Calculated properties

Cs2KUBr6 (Fm-3m); r2SCAN+U; formation energy per atom: -2.0 eV/atom
Ti2NbIr (P42/mmc); r2SCAN; electron occupation of the 3d subshell per titanium atom: 2.9; normalized first moment of the occupied Ti 3d projected density of states about E$_{F}$: -1.50 eV; electron occupation of the 4d subshell per niobium atom: 4.4; normalized first moment of the occupied Nb 4d projected density of states about E$_{F}$: -2.19 eV; electron occupation of the 5d subshell per iridium atom: 7.9; normalized first moment of the occupied Ir 5d projected density of states about E$_{F}$: -3.24 eV
hexagonal FeNi$_{3}$ (P$\bar{6}$m2, No. 187); r2SCAN; worst-axis ρ$_{0λ}$: 13.2 ×10⁻¹⁶ Ω m²; spin polarization of the current: 51 %
Zn4Al3 (P-1); r2SCAN (remark: metallic, and in good metals electrons carry most of the heat); B/G ratio: 2.97; longitudinal wave speed c$_{L}$: 4.90 km s⁻¹; transverse elastic wave velocity v$_{t}$: 2.36 km s⁻¹; average elastic wave velocity v$_{m}$: 2.66 km s⁻¹; Debye characteristic temperature: 319 K; glass limit of κ$_{lat}$: 0.87 W m⁻¹ K⁻¹
KErIn2I6 (R3); r2SCAN+rVV10 shifted to the HSE06 gap (remark: 4f levels left out); direct absorption onset at α = 1 μm⁻¹: 3.49 eV; calculated blueshift of the absorption onset from the bandgap: 0.11 eV; direct absorption onset at α = 10 μm⁻¹: 3.62 eV; α$_{direct}$ at λ = 589 nm: 0.00 per μm; ideal PCE at 0.5 μm absorber thickness (direct transitions only): 1.2 %
monoclinic Ca$_{3}$YZr$_{2}$As$_{6}$ (C2/m, No. 12); r2SCAN; electric field gradient V$_{zz}$ at Y: -0.82 ×10²¹ V/m²; quadrupole asymmetry parameter for yttrium: 0.02; electric field gradient V$_{zz}$ at Zr: -1.21 ×10²¹ V/m²; quadrupole asymmetry parameter for zirconium: 0.03; Zr quadrupolar coupling constant C$_{Q}$ (absolute value): 5.14 MHz; highest nuclear quadrupole resonance frequency of zirconium: 1.54 MHz
trigonal Y$_{3}$Sb$_{2}$As (P$\bar{3}$m1, No. 164); r2SCAN+rVV10; G: 45.3 GPa; Young modulus: 112 GPa; Poisson's coefficient ν: 0.24; ρ$_{calc}$: 5.84 g/cc; modulus of hydrostatic compression: 71.0 GPa; universal anisotropy index A^U: 0.91
rhombohedral CaLa$_{2}$Pd$_{9}$ (R$\bar{3}$m, No. 166); r2SCAN; electron occupation of the 5d subshell per lanthanum atom: 2.1; normalized first moment of the occupied La 5d projected density of states about E$_{F}$: -2.85 eV; electron occupation of the 4f subshell per lanthanum atom: 0.2; normalized first moment of the occupied La 4f projected density of states about E$_{F}$: -2.32 eV; electron occupation of the 4d subshell per palladium atom: 9.3; normalized first moment of the occupied Pd 4d projected density of states about E$_{F}$: -2.73 eV
monoclinic AsSe$_{2}$ (P2$_{1}$, No. 4); r2SCAN+rVV10; energy above the hull (EAH): 21 meV per atom; atomisation energy per atom: 2.91 eV/atom; ρ$_{calc}$: 5.03 g/cc
tetragonal La$_{2}$MgZn$_{3}$Ga$_{4}$ (P$\bar{4}$m2, No. 115); r2SCAN; optical dielectric constant (real part, 633 nm): -2.5; imaginary part of the dielectric function at 633 nm: 25
tetragonal Mn$_{3}$Pd$_{4}$Ga (I4/mmm, No. 139); r2SCAN; optical dielectric constant (real part, 633 nm): 0.12; imaginary part of the dielectric function at 633 nm: 23
triclinic NiCrO$_{3}$ (P$\bar{1}$, No. 2); r2SCAN+U; electron effective mass m$_{e}$* at 13° from c: 2.5 m₀; electron effective mass at 10° from the normal to the ac plane: 10 m₀; electron effective mass m$_{e}$* at 28° to [101]: 14 m₀
orthorhombic LaAuO$_{2}$ (Immm, No. 71); r2SCAN; electron occupation of the 2p subshell per oxygen atom: 4.8; O 2p-band center vs. VBM (occupied states): -3.21 eV
TlMnF3 (Pm-3m); r2SCAN+U; site-averaged Mn spin moment (incl. induced contributions): 5 μ_B
C4H8CuN4O8 (C2/c); r2SCAN+rVV10; energy above the hull (EAH): 460 meV per atom; atomisation energy per atom: 4.26 eV/atom; ρ$_{calc}$: 2.20 g/cc
rhombohedral BaCu$_{12}$Si$_{6}$ (R$\bar{3}$m, No. 166); r2SCAN; D(E$_{F}$): 0.28 per eV per atom